First-principles data

amorphous SiO₂ with one OH group per six Si atoms (Si₃₆O₇₅H₆ model), reaction Si-O + CH3OH → Si-OCH3 + H-O of one molecule with one Si-O bond, a single typical 1.62 Å bond between the attacked Si (bound to 4 O) and the leaving O (bound to 2 Si, bond angle 128°)
functional: r²SCAN on r²SCAN+rVV10 geometries
remark: the same calculation in r2SCAN+rVV10 missed its lab check on reaction energies; the glass is a bond-switching model
ΔE_rxn (vs. free molecule + empty glass, negative = favourable): 0.99 eV

conversion of the ring species cyclo[CCCH₂CHCHCHCHCH]* to cyclo[CCCH₂CHCCHCHCH]* with release of H* onto Rh(100)
functional: rev-vdW-DF2
remark: not checked against measurements
ΔE_rxn (species adsorbed separately): 0.03 eV

*CH₃C(N)NCH₂O + *O → *CH₃C(N)NCHO + *OH on Cu(111)
functional: r²SCAN+rVV10//rev-vdW-DF2
remark: not checked against measurements
ΔE_rxn (species adsorbed separately): -0.89 eV

elementary step CH₃CH₂CH₂CH₃* → CH₃CH₂CH₂CH₂* + H* at the Co/Si-terminated (110) surface of CoSi₂
functional: r²SCAN+rVV10//rev-vdW-DF2
remark: not checked against measurements
ΔE_rxn (species adsorbed separately): -0.11 eV

elementary step CH₃CH₂I(ad) → CH₃CHI(ad) + H(ad) on acac-modified Mo(110) (ligand density 2.3 nm⁻²), 1.75 nm² cell, acac: acetylacetonate
functional: rev-vdW-DF2
remark: not checked against measurements; an adsorbed state may be short-lived; the layer has a lower arrangement that the search missed
ΔE_rxn (species adsorbed separately): 0.06 eV

adsorbate-free TiN(111) ending in a top layer of Ti, etch step HBr(g) → Br (on 3 Ti) + H (on 3 Ti) (HBr breaking its H-Br bond), A = 0.93 nm² per surface cell
functional: RPBE//r²SCAN+rVV10
remark: not checked against measurements; its electronic state is in doubt; r2SCAN+rVV10's magnetism here may be an artefact
product energy with respect to the separated reactants: -3.20 eV

the reaction Ir(C2H4)2(Cp)* + H* → Ir(C2H4)2* + CpH* on Ir(211)
functional: optB88-vdW//rev-vdW-DF2
remark: this method puts whole depositions too far uphill; an adsorbate's ring lies on the surface, and has nearly left its metal
ΔE_rxn (species adsorbed separately): -0.59 eV

reaction Hf(NH3)(Cp)* → Hf(NH3)* + (Cp)* on Hf/N-terminated HfN(100)
functional: RPBE//rev-vdW-DF2
remark: this method puts whole depositions too far uphill
ΔE_rxn (species adsorbed separately): 0.83 eV